Calculated properties

With r2SCAN+rVV10, we obtain for an isolated Mo adatom on Cu(111) whose top layer contains Pb at a fraction of 1/4 (remark: functionals disagree on its spin; the added element's arrangement is assumed) a closest Cu separation at the diffusion saddle point (lowest-barrier hop) of 2.44 Å, a saddle-point height over the outermost atom of the clean surface, lowest-energy hopping path of 1.21 Å, an atoms-in-molecules (AIM) charge at the saddle point of the minimum-barrier hop of 0.39 e and an abs(m_s) of the adatom from Hirshfeld partitioning, saddle point of the lowest-barrier hop of 3.79 μ_B.